{"formula": "CaPtGa₂(001) surface", "sg": "Cmcm, #63", "case": "t_film = 3.5 Å", "xc": "DFT-r2SCAN", "electronic density of states near the Fermi level (within about 0.2 eV) [states/eV per atom]": 0.620}
{"formula": "Fe2Ni3Cu", "sg": "P4/mmm", "case": "(101) surface, 12.1 Å film", "xc": "r2SCAN+rVV10", "electronic density of states near the Fermi level (within about 0.2 eV) [states/eV per atom]": 0.680, "spin polarization around the Fermi energy [%]": -53.34, "largest local spin magnetic moment μ_spin [μ_B]": 3.170}
{"formula": "Mg₆PtGa₂(101̄0) surface", "sg": "P6̄2m, #189", "case": "t_film = 6.7 Å", "xc": "DFT-r2SCAN", "remark": "doubtful", "electronic density of states near the Fermi level (within about 0.2 eV) [states/eV per atom]": 0.545}
{"formula": "CaRuGa₂", "sg": "R3̄m, #166", "xc": "DFT-HSE06", "electronic density of states near the Fermi level (within about 0.2 eV) [states/eV per atom]": 0.374, "average band velocity magnitude at EF [10⁵ m/s]": 6.682}
{"formula": "TaSn(001) surface", "sg": "P2₁3, #198", "case": "t_film = 5.4 Å", "xc": "HSE03", "electronic density of states near the Fermi level (within about 0.2 eV) [states/eV per atom]": 0.569}
{"formula": "La₃GeS₂(001) surface", "sg": "Immm, #71", "case": "t_film = 18.8 Å", "xc": "DFT-PBEsol", "electronic density of states near the Fermi level (within about 0.2 eV) [states/eV per atom]": 0.368}
{"formula": "Ba₂Ag(101̄0) surface", "sg": "P3̄m1, #164", "case": "t_film = 4.1 Å", "xc": "TM", "electronic density of states near the Fermi level (within about 0.2 eV) [states/eV per atom]": 2.003}
{"formula": "Sc5As4Se", "sg": "Immm", "case": "(010) surface, 5.4 Å film", "xc": "BEEF-vdW", "electronic density of states near the Fermi level (within about 0.2 eV) [states/eV per atom]": 0.395}
{"formula": "ScAg₃Zn₂(101̄0) surface", "sg": "P6₃/mmc, #194", "case": "t_film = 3.9 Å", "xc": "DFT-r2SCAN", "remark": "doubtful", "electronic density of states near the Fermi level (within about 0.2 eV) [states/eV per atom]": 0.544}
{"formula": "TaMoSi(001) surface", "sg": "Pnma, #62", "case": "t_film = 8.0 Å", "xc": "DFT-r2SCAN", "electronic density of states near the Fermi level (within about 0.2 eV) [states/eV per atom]": 0.643}
{"formula": "fluorite-type PtSn2", "sg": "Fm-3m", "case": "(311) surface, 9.7 Å film", "xc": "DFT-PBEsol", "electronic density of states near the Fermi level (within about 0.2 eV) [states/eV per atom]": 0.417}
{"formula": "Sc₂SiS", "case": "(112̄0)-oriented film, ≈7-Å-thick layer, film plane {110} in the underlying cubic frame, outermost Sc exchanged for Ga", "xc": "mTASK", "electronic density of states near the Fermi level (within about 0.2 eV) [states/eV per atom]": 0.249}
{"formula": "LuB₂C(100) surface", "sg": "Pbam, #55", "case": "t_film = 13.3 Å", "xc": "SG4", "electronic density of states near the Fermi level (within about 0.2 eV) [states/eV per atom]": 0.204}
{"formula": "HfZr₂NbN₄(110) surface", "sg": "P4/mmm, #123", "case": "t_film = 9.0 Å", "xc": "DFT-PBEsol", "electronic density of states near the Fermi level (within about 0.2 eV) [states/eV per atom]": 0.347}
{"formula": "MoRh₃Zn₂(110) surface", "sg": "P4/mmm, #123", "case": "t_film = 4.0 Å", "xc": "DFT-r2SCAN", "electronic density of states near the Fermi level (within about 0.2 eV) [states/eV per atom]": 0.847}
{"formula": "DyTiGe", "case": "(001)-oriented film, about 8 Å thick, with scandium in place of the outermost dysprosium", "xc": "DFT-r2SCAN", "electronic density of states near the Fermi level (within about 0.2 eV) [states/eV per atom]": 0.550, "spin polarization around the Fermi energy [%]": -15.66, "largest local spin magnetic moment μ_spin [μ_B]": 0.634}
{"formula": "PdGaAl", "sg": "I4mm", "xc": "DFT-PBEsol", "electronic density of states near the Fermi level (within about 0.2 eV) [states/eV per atom]": 0.233, "average band velocity magnitude at EF [10⁵ m/s]": 10.22, "GH [GPa]": 37.56, "polycrystalline Young's modulus (Hill) [GPa]": 102.9, "elastic stiffness coefficient c11 [GPa]": 146.8, "elastic stiffness coefficient c12 [GPa]": 139.6}
{"formula": "RuFeIr3", "case": "(001) film, about 10 Å thick (on the ordered crystal's own axes), with Co for the outermost Ir", "xc": "BEEF-vdW", "electronic density of states near the Fermi level (within about 0.2 eV) [states/eV per atom]": 1.428, "spin polarization around the Fermi energy [%]": -4.35, "largest local spin magnetic moment μ_spin [μ_B]": 2.128}
{"formula": "NiAu₈(001) surface", "sg": "I4/mmm, #139", "case": "t_film = 8.0 Å", "xc": "DFT-PBEsol", "remark": "doubtful", "electronic density of states near the Fermi level (within about 0.2 eV) [states/eV per atom]": 0.393}
{"formula": "Sr3RhIn3Sn2", "sg": "P-62m", "case": "(10-10) surface, 13.3 Å film", "xc": "HISS", "electronic density of states near the Fermi level (within about 0.2 eV) [states/eV per atom]": 0.516}
{"formula": "CaC2-type CeC₂(110) surface", "case": "t_film = 15.7 Å", "xc": "r2SCAN+D4", "remark": "doubtful: the average over energy may be far from the value at the Fermi level itself, and can even change the other way", "electronic density of states near the Fermi level (within about 0.2 eV) [states/eV per atom]": 1.613}
{"formula": "Y₂ScGe₂(100) surface", "sg": "P4/mbm, #127", "case": "t_film = 10.9 Å", "xc": "DFT-HSE06", "electronic density of states near the Fermi level (within about 0.2 eV) [states/eV per atom]": 0.615}
{"formula": "InSn₅(010) surface", "sg": "Cmmm, #65", "case": "t_film = 7.2 Å", "xc": "DFT-HSE06", "remark": "doubtful", "electronic density of states near the Fermi level (within about 0.2 eV) [states/eV per atom]": 0.570}
{"formula": "Fe5Al2", "sg": "R-3m", "case": "(10-11) surface, 10.2 Å film", "xc": "DFT-HSE06", "electronic density of states near the Fermi level (within about 0.2 eV) [states/eV per atom]": 0.273, "spin polarization around the Fermi energy [%]": -2.80, "largest local spin magnetic moment μ_spin [μ_B]": 3.239}